Crystal  Case  Functional  Remark  Result
SrO-terminated tetragonal SrTiO3(001), initially clean, with 0.8 HBr nm⁻² adsorbed  A = 1.21 nm² per surface cell  r²SCAN+rVV10  from a provisional projection  ⟨ICOHP⟩ of intact Sr–O back bonds, before modification, surface Sr sites taking up 1 added Br -0.62 eV; mean ICOHP per intact Sr–O back bond in the modified surface, surface Sr carrying 1 added Br -0.63 eV
rearranged bare (010)-oriented beta-Ga2O3 surface that has adsorbed 15.3 × 10¹⁴ HCl molecules/cm²  A = 1.37 nm² per surface cell  r²SCAN+rVV10  a rebuilt layer, which a real surface needn't reach; from a provisional projection  ⟨ICOHP⟩ of intact Ga–O back bonds, before modification, surface Ga sites taking up 1 added Cl -5.10 eV
fluorinated anatase TiO2(001), with 4.7 terminal F per nm², after replacing 1.6 O per nm² by 2 F each  1.28 nm² cell  r²SCAN+rVV10  a rebuilt layer, which a real surface needn't reach; from a provisional projection  ⟨ICOHP⟩ of intact Ti–O back bonds, before modification, surface Ti sites taking up 1 added F -3.84 eV; mean ICOHP per intact Ti–O back bond in the modified surface, surface Ti carrying 1 added F -3.67 eV